[WC] CaCu5-type YNi₅: computed band gap = 0.00 eV [observed: band gap = 0 eV (Haucke compound, a metal, no gap)]
[MACE-MPA-0 (machine-learned potential)] WCrB8 (C2/m): lowest optical phonon at the zone centre (negative if imaginary) = 150.8 cm⁻¹